Calculated properties

In3GaPSb3 (Amm2) | vdW-DF-cx | theoretical bandgap energy: 0.0 eV
ordered ZnSe₀.₅Te₀.₅ (112̄0) (#156), film 4.2 angstroms in thickness | HSE06@PBE | theoretical bandgap energy: 3.5 eV; vs expt.: bulk ZnSe0.5Te0.5 (alloy, F-43m): band gap = 2.3 eV
Zn₂Sn₃O₈ (#186) | GGA-PBEsol | formation enthalpy: -1.6 eV per atom
Si₃As₃N (0001) (#176), film 7.7 angstroms in thickness | PBEsol+D3(BJ) | electron affinity (EA): 4.1 eV
WP (P-6m2) | WC | density of states N(E) averaged over approximately E_F ± 0.4 eV: 0.385 states/eV per atom
ordered Ga₁.₅Al₀.₅NAs (#156) | vdW-DF-C09 | density of states N(E) averaged over approximately E_F ± 0.4 eV: 0.134 states/eV per atom
Bi3SbSe2Te4 (Pm), sheet, 2 layers | GLLB-SC | theoretical E_g (direct): 0.916 eV
rock-salt niobium monocarbide (001) (#225), film 6.7 angstroms in thickness | DFT-LDA | WF: 3.9 eV; vs expt.: NbC (Fm-3m): work function = 4.02 eV (298 K)
ZnSnAs₂ (zinc tin arsenide) (#160) | optB88-vdW | density of states N(E) averaged over approximately E_F ± 0.4 eV: 0.091 states/eV per atom
NbSiC₂ (#115), boron atom occupying a carbon lattice site (B_C), 1-in-16 replacement | optB88-vdW (remark: doubtful) | density of states N(E) averaged over approximately E_F ± 0.4 eV: 0.527 states/eV per atom
Sn₂Si₅C (#111) | PET-OMat-S (machine-learned potential) (remark: doubtful: the cell and its end members may not have kept one structure) | alloy formation enthalpy from the P4̄3m parent compounds Sn₃Si₅ and Si₅C₃: 203.0 meV per atom
Pt2SSe3 (P3m1) | PBE+D3(BJ) | a-axis lattice constant: 3.725 Å | c-axis length: 9.544 Å
In₄Se₃ (tetraindium triselenide) (#58), (110) surface plane, film 9.3 angstroms in thickness | PET-OMat-S+D3(BJ) (machine-learned potential) | specific surface energy: 0.5 J m⁻²
MnZnPCl (#160), nanosheet, 1-layer | DFT-LDA (remark: not the ground state; doubtful) | WF: 5.1 eV
ordered PbSe₀.₅S₀.₅ (#123) | PET-OMat-S (machine-learned potential) | bulk modulus: 51 GPa
ordered Zr₀.₅Ti₀.₅Se₂ (#10), nanosheet, 2 ML | r2SCAN+D3(BJ) | WF: 5.5 eV
ScInO₃ (#161) | GGA-PBEsol | static dielectric constant κ: 17
Be₃CS (#156), neutral oxygen interstitial (Oᵢ), (0001) biaxial strain ε = -1.2% (indexed on the ordered crystal's axes), 35 atoms per cell | PBE+D3(BJ) | theoretical widest gap in the density of states around E_F: 1.873 eV | theoretical ε(lowest unoccupied) − ε(highest occupied): 1.873 eV
double perovskite K₂AgSbCl₆ | GGA-PBEsol | formation enthalpy: -1.3 eV per atom
Ga2BAs3 (Cmc21) | GGA-PBEsol | alloy formation enthalpy from the P63mc parent compounds BAs and GaAs: 62.11 meV per atom
rhombohedral cesium germanium trichloride (#160) | SCAN (remark: doubtful: it includes the strain energy of another functional's geometry) | formation enthalpy: -1.6 eV per atom
AlGa5P6 (Cm), (010) surface, 11.7 Å film | HSE06@PBE | ionization potential (IP): 5.8 eV
L11 NiCu | vdW-DF-C09 | average v_F: 3.485 10⁵ m/s
NiCu₆ (100) (#12), film 4.1 angstroms in thickness | r²SCAN | nearest-neighbor distance averaged over all atoms: 2.438 Å | vertical distance between the film's topmost and bottommost nuclei: 3.286 Å | min. internuclear distance: 2.413 Å